First-principles data

Within HSE06 ΔSCF on r²SCAN geometries, a Ga atom (neighbours O at 1.82, 1.87, 1.88 and 1.89 Å; nearest metal Zn at 3.10 Å; 2.37 Å from the defect) at interstitial H (charge +1; as a hydroxyl; nearest metals Ga at 2.4 Å, Zn at 2.5 Å, Ga at 2.7 Å, Ga at 3.4 Å and Zn at 3.5 Å) in underdense amorphous InGaZnO₄ of density 5.24 g/cm³ (remark: not checked against measurements; a learned potential made the glass; without the cell's charged background, about 0.2 eV higher per unit of positive charge) is found to have a Ga 2p chemical shift in binding energy, referenced to the average of all Ga sites in the defect-free film of 0.26 eV.

Within r²SCAN+rVV10 with PBEsol's Born charges and ε∞, perovskite SrTiO3 with 1 Zr for Ti in 4 formula units ((001) film at +3% biaxial strain, space group P1, pseudocubic axes a ≤ b, single domain at 0 K and fixed strain) (remark: this method missed its lab check; a very soft mode makes the permittivity uncertain normal to the film; for one orientation of the dopants; the cell is polar, so this may be a frozen ferroelectric's response; its symmetry isn't settled; omits the quantum motion that keeps real SrTiO3 non-polar) is found to have a directionally averaged static relative permittivity εr of 149, an out-of-plane static dielectric constant of 344, a static dielectric constant along a of 50.8, a zero-frequency dielectric constant for E ∥ b of 52.4 and a c-axis static dielectric constant of 344.

Within DFT-HSE06, Ca migration by the interstitial mechanism in monoclinic HfO2 in P21/c (path: the lowest for long-range travel within one plane, charge +2) (remark: a rival form or path lies close; not checked against measurements) is found to have a migration volume (positive if pressure raises the barrier) of 8.9 Å3, a strain derivative of the migration barrier for biaxial strain in the (001) plane (tensile positive) of -45 meV/% and a change in migration barrier per unit tensile strain, uniaxial stress along [100] of -73 meV/%.

Within DFT-r2SCAN, the 11 O atoms (those within 4 Å of the defect) at an O vacancy holding one H (charge -1; as H on metal; the missing O was bonded to 4 Zn; nearest metals Zn at 1.8 Å, Zn at 1.8 Å, Zn at 2.2 Å, Zn at 2.7 Å and Zn at 3.3 Å) in amorphous Ga-Zn mixed oxide with a molar Ga-to-Zn ratio of 1:5 (remark: not checked against measurements; a learned potential made the glass; metals trap two of the electrons, and in HSE06 such forms are almost never as stable as charge +1; without the cell's charged background, about 0.2 eV higher per unit of positive charge) is found to have an average initial-state O 1s BE shift vs. the same atoms in the defect-free cell of 0.10 eV.

Within DD-PBE0, a V_O+2H complex in a-InGaZnO (In:Ga:Zn = 1:3:6) (averaged over sites, Fermi level at EC, chemical potentials from ½O₂ and ½H₂) (remark: a learned potential made the glass; not checked against measurements) is found to have a defect formation energy, q = +2 of 4.11 eV and a defect formation energy, q = 0 of 3.70 eV.

Within DFT-HSE06, a defect pair of a H interstitial defect and Ge on a lattice site in diamond cubic Si in Fd3̄m (charge 0, spin 1/2, about C3v symmetry, nucleus: Si with 4 Si at 2.34 to 2.36 Å, 8.15 Å from the atom with the most spin, mean of 3 alike) (remark: this charge is never the stable one; probably depends on the cell's size) is found to have a net spin within the atom's Voronoi cell of 0.011 electrons, a s-projected spin magnetization within the atom's PAW sphere of 0.003 electrons and an atomic p spin population ρp (PAW sphere) of 0.002 electrons.

Within DFT-HSE06, interstitial F in α-quartz SiO2 in P3221 (remark: a lower state may be missing; the host's gap may be too narrow; this method missed its lab check) is found to have an ε(0/-) − Ev of 2.06 eV and an Ec − ε(0/-) of 5.76 eV.

Within scalar-relativistic r²SCAN, an isolated neutral P–P atom pair (lowest state found, referenced to the free atoms) (remark: not checked against measurements) is found to have a V(r = 0.9 Å) of 91.85 eV, a V(r = 1 Å) of 61.69 eV, a V(r = 1.1 Å) of 39.91 eV, a V(r = 1.2 Å) of 23.97 eV, a V(r = 1.3 Å) of 12.76 eV and a V(r = 1.4 Å) of 5.264 eV.

one Ti atom on free-standing monolayer h-BN with a single B vacancy, at 2% biaxial tension was studied in r²SCAN+rVV10 (remark: this method missed its lab check), where its Eb at the lowest-energy site, relative to the free atom (positive = bound) equals 11.56 eV, its energy of the transition state for crossing the sheet, with the free atom as zero equals -10.52 eV, its E_f at the lowest-energy site (μ_Ti = bulk Ti) equals -6.69 eV, its E_f of the penetration transition state (μ_Ti = bulk Ti) equals -5.65 eV, its ΔE at the most stable site, relative to an adatom on the defect-free sheet equals -10.63 eV and its transition-state energy of through-layer migration, adatom on the pristine layer as reference equals -9.59 eV.

the initial complex of Rh(CH₂CHCH₂)₃ with Al(CH₃)₂Cl on the gas-phase ligand-exchange pathway to Rh(CH₂CHCH₂)₂Cl + Al(CH₂CHCH₂)(CH₃)₂ (spin-zero state) was studied in ωB97X-D3(BJ), where its r_Al–C (bond formed during the reaction) equals 2.84 Å and its Mayer bond order of the new Al–C bond made by the reaction equals 0.03.

Within HSE06 + Boltzmann transport with a constant mean free path, YIrSi₃ (yttrium iridium silicide) in I4mm (geometry optimized at the r²SCAN level) (remark: the same calculation in r2SCAN missed its lab check) is found to have an ordinary Hall coefficient for B ∥ a and ωcτ ≪ 1 at 295 K (RH < 0 for electrons) of 0.442 ×10⁻¹⁰ m³/C, a weak-field ordinary Hall constant at 295 K for a c-axis field (positive if hole-like) of 1.95 ×10⁻¹⁰ m³/C and a 295 K ordinary Hall coeff. (low field, avg. over directions, − for electrons, + for holes) of 0.943 ×10⁻¹⁰ m³/C.

Within harmonic transition-state theory on optB88-vdW//rev-vdW-DF2, cyclo[CCCHCHCH]* → cyclo[CCCCHCH]* + H* on the Sc/Si-terminated ScSi(010) surface (axes c < a < b) (remark: the same calculation in rev-vdW-DF2 missed its lab check on barriers; the barrier may be too low, as DFT didn't follow the whole path) is found to have a lg(k_fwd/s⁻¹) at 200 °C of -0.9, a lg(k_fwd/s⁻¹) at 300 °C of 1.5, a lg(k_fwd/s⁻¹) at 400 °C of 3.1 and a log10 of the reverse rate coefficient in s⁻¹ per surface site at 300 °C, for unit coverages of the reacting species of 2.2.

an orthorhombic (Pca2_1) Hf₀.₅Zr₀.₅O₂(001) ferroelectric capacitor with W(110) electrodes at zero bias (8 cation planes thick, ordered alloy, bcc W strained to fit the film, abrupt single-domain model, polarization counted from cubic fluorite, with Ti in place of all the outermost cations at its top interface) was studied in TASK on r²SCAN+rVV10 geometries (remark: not checked against measurements), where its Δ[(φn,top + φn,bottom)/2] between polarization states (up − down) equals -0.04 eV.

an isolated Na⁰–Ba⁰ atom pair (lowest state found, referenced to the free atoms) was studied in scalar-relativistic CCSD(T) (remark: not checked against measurements), where its V(r = 1.8 Å) equals 8.755 eV, its V(r = 2.8 Å) equals 0.852 eV, its V(r = 3 Å) equals 0.422 eV, its V(r = 3.25 Å) equals 0.083 eV and its V(r = 3.5 Å) equals -0.100 eV.

Within r²SCAN-D4//ωB97X-D3(BJ), gaseous AsH2(NEt2) (name: (diethylamino)arsine) (remark: not checked against measurements) is found to have an ionisation energy (vertical) of 7.98 eV.

Within RPBE//rev-vdW-DF2, CH3OH adsorbed on Al/Sc-terminated Al3Sc(111) (remark: the same calculation in rev-vdW-DF2 missed its lab check on binding energies) is found to have an adsorption free energy in the harmonic approximation at 200 °C and 10 Pa of 0.73 eV, an adsorption free energy in the harmonic approximation at 300 °C and 10 Pa of 0.96 eV and an adsorption free energy in the harmonic approximation at 400 °C and 10 Pa of 1.18 eV.

gaseous AsS⁻ (triplet, anion of: arsenic monosulfide) was studied in ωB97X-D3(BJ), where its Hirshfeld charge of the arsenic atom equals -0.44 e, its Hirshfeld charge of the sulfur atom equals -0.56 e, its integrated spin density on the As atom (Hirshfeld partitioning) equals 1.46 and its integrated spin density on the S atom (Hirshfeld partitioning) equals 0.54.

Within RPBE on r²SCAN geometries, Si_Ta in a-Ta₄N (averaged over the different sites) (remark: not checked against measurements; a learned potential made the glass) is found to have a substitutional defect formation energy (bulk Si and bulk Ta reservoirs) of 0.10 eV.

Within LAK on r²SCAN geometries, a Zn atom (neighbours O at 1.93, 1.96, 2.00 and 2.01 Å; nearest metal Zn at 2.79 Å; 2.26 Å from the defect) at an O vacancy (charge +2; the missing O was bonded to 1 In and 3 Zn; nearest metals Zn at 2.3 Å, Zn at 2.3 Å, Zn at 2.5 Å, In at 2.5 Å and Zn at 3.0 Å) in amorphous In-Zn mixed oxide with a molar In-to-Zn ratio of 1:1 (remark: such values missed their lab check; a learned potential made the glass) is found to have a ⁶⁷Zn quadrupolar coupling constant C_Q of 35.2 MHz and an asymmetry ηQ of the quadrupole coupling tensor of 0.23.

Within unimolecular rate theory on ωB97M(2)//PBE0-D3(BJ), gaseous CH2CCCCH2 (10 Pa in N₂ diluent (100 Pa)) (remark: the same calculation in ωB97M-V missed its lab check on main-group rates; faster routes may be missing) is found to have a log k upper limit (base 10, k in s⁻¹) for total one-step unimolecular decomposition at 100 °C of -29.5, a log k upper limit (base 10, k in s⁻¹) for total one-step unimolecular decomposition at 200 °C of -19.6, a log k upper limit (base 10, k in s⁻¹) for total one-step unimolecular decomposition at 300 °C of -13.1, a log k upper limit (base 10, k in s⁻¹) for total one-step unimolecular decomposition at 400 °C of -8.6 and a T at which k_uni,max = 0.01 s⁻¹ (upper bound, all one-step unimolecular decomposition channels) of 635 °C.

Within r²SCAN + transition-state theory with r²SCAN vibrations, Al₃Zr intermetallic in Pm3̄m (ideal stoichiometry) (remark: this method missed its lab check on diffusion in compounds; a lower path may exist) is found to have a local Arrhenius slope −kB ∂ln D/∂(1/T) at 300 °C for net-transport, non-tracer D of whole formula units of 2.76 eV, a base-10 logarithm of the diffusion coefficient for net transport of the compound as whole formula units, non-tracer, in cm²/s, at 100 °C of -37.7, a base-10 logarithm of the diffusion coefficient for net transport of the compound as whole formula units, non-tracer, in cm²/s, at 300 °C of -24.7, a base-10 logarithm of the diffusion coefficient for net transport of the compound as whole formula units, non-tracer, in cm²/s, at 400 °C of -21.1, a frequency factor D0 for net diffusion of complete formula units, not tracer diffusion of 0.4 cm²/s and an activation volume for net-transport (non-tracer) diffusion of whole formula units of 1.31 atomic volumes.

Within B2GP-PLYP-D3(BJ)//ωB97X-D3(BJ), gaseous WFCl (name: chlorofluorotungsten) (remark: a ground state's spin is unsure) is found to have an electronic energy of the S = 2 state relative to the S = 1 state of 0.04 eV.

The reaction H* + Cl* → HCl(g) (recombinative desorption) at the two atoms of one dimer (Ge-H and Sn-Cl) on Ge(001)-(2×1), bare except at the reaction site (in-plane supercell area 2.56 nm²) was studied in r²SCAN+rVV10 (remark: this method missed its lab check on barriers; the reference surface relaxed to a lower form), where its activation energy equals 1.60 eV, its energy barrier of the reverse surface reaction, from adsorbed products equals 0.05 eV and its max(Ej − Ei) over all states i and later states j of the reaction path, including the desorbed state equals 1.79 eV.

the gas-phase ion-pair formation e⁻ + GeH2(py) → GeH2⁻ + pyridine⁺ + e⁻ (py: pyridine) was studied in B2GP-PLYP-D3(BJ)//ωB97X-D3(BJ) (remark: not checked against measurements), where its thermochemical onset at 0 K equals 9.22 eV.

Within r²SCAN+rVV10, the reaction AlCl3 → AlCl2* + Cl* (dissociative adsorption) on clean Mo(110) (in-plane supercell area 1.12 nm²) (remark: not checked against measurements; other bonds change too) is found to have a reaction energy from separated reactants to product of -3.89 eV.

Within RPBE ΔSCF on r²SCAN+rVV10 geometries, a surface Ru atom (bonded to 2 H, 6 Al and 4 Ru; 0.1 Å above the adsorbate-free surface's top heavy atom) beside intact adsorbed H2 on pristine RuAl (110) facet (adsorbed at an areal density of 1.00/nm²) (remark: its lab check passed, but had no case like this; partly dissociated, with a bond stretched by over 18%; its calibration, in a metal, may not carry over) is found to have a BE(Ru 3d5/2) relative to the Fermi edge with single-line experimental calibration of 279.05 eV.

Within harmonic transition-state theory on r²SCAN+rVV10//rev-vdW-DF2, W–O bond scission in WO((CH₃)₃CN)* to form W((CH₃)₃CN)* and O* on W(110) (remark: the same calculation in rev-vdW-DF2 missed its lab check on barriers; the saddle has no imaginary mode on a rigid slab; the barrier may be too low, as DFT didn't follow the whole path) is found to have a lg(k_fwd/s⁻¹) at 200 °C of 3.3, a lg(k_fwd/s⁻¹) at 300 °C of 4.8 and a lg(k_fwd/s⁻¹) at 400 °C of 5.9.

the rupture of the Ge–O linkage of Ge(OH)₃-OH by HF acting together with H₃O⁺ in water (microsolvated by 3 additional H2O, c(preassociated etchant) = 1 mol/L, associative path) was studied in LC-ωPBE-D3(BJ)/SMD//B3LYP-D4 (remark: this method missed its lab check), where its relative free energy of the product complex (PC) at 25 °C, with the sum of the isolated reactants set to zero equals 19.1 kJ mol⁻¹.

gaseous GeMe3⁻ (singlet, anion of: trimethylgermanium) was studied in ωB97X-D3(BJ), where its energy of zero-point vibrations equals 2.902 eV.

Within r²SCAN+rVV10//rev-vdW-DF2, an adlayer of acac on Ru(10-11) (1.59 nm² cell, acac: acetylacetonate) (remark: not checked against measurements; a forced packing, past saturation) is found to have an adsorbate formation energy, averaged over all adsorbates at 4.4/nm², with respect to CH₄(g), H₂O(g) and H₂(g) of 4.92 eV.

Within DFT-r2SCAN, an O atom (bonded to 3 Ga and 1 Zn; 2.29 Å from the defect) at an O vacancy holding one H (charge -1; as H on metal; the missing O was bonded to 3 Ga; nearest metals Ga at 1.8 Å, Ga at 2.0 Å, Ga at 2.3 Å, In at 2.8 Å and Ga at 2.9 Å) in amorphous oxide with a metal composition of In:Ga:Zn = 1:4:1 (remark: not checked against measurements; a learned potential made the glass; metals trap two of the electrons, and in HSE06 such forms are almost never as stable as charge +1; includes a lasting rearrangement of the glass; without the cell's charged background, about 0.2 eV higher per unit of positive charge; with the core hole its sign may differ) is found to have an O 1s BE shift (initial state only) vs. mean O BE of the defect-free film of 0.94 eV and a change in the atom's initial-state O 1s binding energy on introducing the defect of 0.58 eV.

Within HSE06 at r²SCAN's lattice, a H interstitial defect in zinc-blende GaP in F4̄3m (charge -1, C3v symmetry, local vibrational mode: the 2nd highest of 2, a bend or wag of H across its bond to Ga, 2-fold degenerate) is found to have a harmonic frequency calculated in the 64-atom host supercell with one k-point of 838 1/cm.